Simulation summary

HSE06@PBE gives NaLiTa2O6 [Amm2, #38] a calculated direct gap Eg,dir of 4.686 eV.

r2SCAN gives TaTiSiGe [Pmm2, #25] an average volume per atom of 15.8 Å3/atom.

PET-OMat-S (machine-learned potential) predicts that CoNiCu [P3m1, #156] has an elastic stiffness coefficient c44 of 62.84 GPa, a ν_VRH of 0.314, a longitudinal acoustic velocity (polycrystalline average) of 5.553 km s⁻¹, a polycrystalline transverse sound velocity of 2.893 km s⁻¹ and a Debye temperature from elastic constants of 431.7 K.

SevenNet-l3i5 (machine-learned potential) gives ordered In1.5Al0.5O3 [R3, #146] ((0001) plane strained biaxially by +1.6%, remaining dimensions unchanged) a strain energy of 8.025 meV per atom and an average of the two in-plane principal stresses (tension taken as positive) of 6.483 GPa.

PBEsol gives Ir2PtNiSi4 [Pm, #6] (under biaxial strain of -1.2% in the (100) plane) a N(E) within ~0.2 eV of EF of 0.227 states/eV per atom, a strain energy of 4.998 meV per atom and an average of the two in-plane principal stresses (tension taken as positive) of -4.596 GPa.

PBE predicts that FePtCo [P3m1, #156] has a Drude plasma frequency for light polarized along c of 5.039 eV, a (ρλ)_avg over directions of 7.317 10⁻¹⁶ Ω m², an ab-plane ρ × λ of 6.114 10⁻¹⁶ Ω m² and a ρλ figure of merit for c-axis transport of 12.07 10⁻¹⁶ Ω m².

PBEsol predicts that HfTa4C5 [R-3m] (+1% biaxial strain in the (0001) plane) has a N(E) within ~0.2 eV of EF of 0.268 states/eV per atom, a strain energy of 4.312 meV per atom and an average of the two in-plane principal stresses (tension taken as positive) of 6.138 GPa.

r2SCAN predicts that Hf4N3 [I4/mmm, #139] has a calculated band-gap energy of 0.00 eV.